DFT results

compound	space group	case	method	result
hexagonal tungsten disulfide (WS2)	P63/mmc, hexagonal	(0001)-plane biaxial strain: +2%	GFN1-xTB (tight binding)	strain energy 9.755 meV/atom; average in-plane stress (tensile positive) 4.451 GPa
rhombohedral ordered Sn0.5Ge0.5Te	R3m, rhombohedral	(0001)-plane biaxial strain: -2%	PBEsol	strain energy 5.922 meV/atom; average in-plane stress (tensile positive) -1.499 GPa
Cs2Ba3Sr3	R3m	+2% uniaxial strain along [0001]	PET-OMat-S (machine-learned potential)	strain energy 1.343 meV/atom; applied uniaxial stress (σ > 0 for tension) 0.311 GPa
MoSeTe	-	sheet, +1.2% uniaxial strain in its plane, at right angles to a shortest lattice vector	Stillinger-Weber (force field)	strain energy 1.374 meV/atom; in-plane uniaxial stress (+ tensile, − compressive) 1.070 N/m